formula; symmetry; case; functional; remark; result
Si(110):H with one Si–H bond per top-layer atom; -; reaction Si-H* + AsH3 → Si-AsH2* + H2, 1.25 nm² cell; ωB97M-V//r2SCAN+rVV10; not checked against measurements; "reaction energy with the products still adsorbed, referenced to the separated reactants -0.38 eV; overall reaction energy, separated reactants to separated products -0.32 eV; by-product desorption energy 0.05 eV"
Ru (ruthenium); P63/mmc; in tension along [0001], other stresses relaxed; r²SCAN; -; "lateral strain normal to both the tensile axis and [2-1-10] at 1% elongation -0.2 %; lateral strain normal to both the tensile axis and [2-1-10] at 2.5% elongation -0.5 %; lateral strain normal to both the tensile axis and [2-1-10] at 5% elongation -1.0 %"
3C-silicon carbide; -; Co_Si center, charge +1, no free-carrier scattering; r2SCAN + T-matrix and Boltzmann transport; "this method missed its lab check on dopants that give free carriers; the defect's scattering is probably a little low; may not be converged in the phonon mesh"; "lattice thermal conductivity at 300 K for a defect concentration of 1 × 10¹⁷ cm⁻³ 504 W/(m·K); 300 K lattice thermal conductivity at a defect density of 1E18 cm-3 495 W/(m·K); phonon thermal conductivity at 300 K and a defect density of 1 × 10¹⁹ cm⁻³ 434 W/(m·K); k_ph (300 K, defect conc. 1e20 cm⁻³) 275 W/(m·K); lattice thermal conductivity at 300 K for a defect concentration of 1 × 10²¹ cm⁻³ 131 W/(m·K)"
an O vacancy near the interface of amorphous Al2O3 on amorphous In3GaZn2O8; -; 1.7 Å into the amorphous In3GaZn2O8 from interface 2, total charge +2, reaction: H in the O vacancy + H on a nearby anion → the vacancy + H2; HISS; "one path at one site in one model; may include a change elsewhere in the stack; not checked against measurements"; activation energy of the forward reaction 1.58 eV
Cu2O(100) with 5.6 bridging OH per 100 Å² (model for the native oxide on copper); -; "reaction [C6H6N]* + MoCl5 → Cl* + [C6H6N]MoCl4 at a full inhibitor layer of aniline (bound by aniline + OH* → C6H6N* + H2O; 4.2 per nm²), 1.43 nm² cell"; optB88-vdW//r2SCAN+rVV10; "not checked against measurements; a surface atom is drawn up, over an unknown barrier; from a constrained structure, not a true saddle; its electronic state is in doubt"; transition-state energy referenced to the reactants at infinite separation 1.37 eV
diffusion of the interstitial H along the Σ5 (310)[001] symmetric tilt grain boundary in CsCl-type NiAl; -; -; r²SCAN; not checked against measurements; "migration barrier along [001] 0.29 eV; migration barrier along [1-30] 1.07 eV; lowest-direction migration energy relative to bulk -0.27 eV; migration barrier in the easiest direction minus the bulk's, plus the segregation energy -1.07 eV"
the gas-phase reaction La(OEt)3 → La(OH)(OEt)2 + C2H4; -; -; ωB97M(2)//PBE0-D3(BJ); not checked against measurements; one-step activation enthalpy at 298 K 275.8 kJ/mol
MoOCl3* + Si* → MoOCl2* + SiCl* step on the (110) surface of Mo; -; -; rev-vdW-DF2; this method missed its lab check; activation barrier from reactants adsorbed at infinite separation 1.26 eV